Calculated properties

When Nb1 O6 Si2 in P-31m, No. 162 is calculated with r²SCAN, the electronic density of states near the Fermi level (within about 0.2 eV) is 0.632 states/eV per atom.

When Fe1 Pd1 S2 in P-6m2, No. 187 ([0001] axis strained uniaxially by -1%) is calculated with LDA (remark: doubtful), the cell volume per atom is 14 Å3/atom.

We ran PET-OMat-S (machine-learned potential) on Be2 Cd3 S5 in Imm2, No. 44 and found that its lowest Γ-point phonon frequency excluding acoustic modes (imaginary reported as negative) is 47.24 cm-1.

We ran PBEsol on Nb4AlC3 in P63/mmc and found that its electronic density of states near the Fermi level (within about 0.4 eV) is 0.306 states/eV per atom.

We ran r2SCAN+rVV10 on ordered CrAl0.5In0.5Se3 in Cm, No. 8 (in the ferromagnetic phase) and found that its cell volume per atom is 23 Å3/atom.

When C2 Mg1 in C2/m, No. 12 is calculated with MS2, the m_e* is 0.46 m0.

We ran PBEsol on F8 In1 Li2 Ni1 in Cmmm, No. 65 (external pressure of 3 GPa) and found that its theoretical band gap E_g is 0.4 eV.

When C10H4Br2N4S4 in P21/c (at 1 GPa) is calculated with HSE06+D3(BJ), the theoretical band gap E_g is 2.0 eV.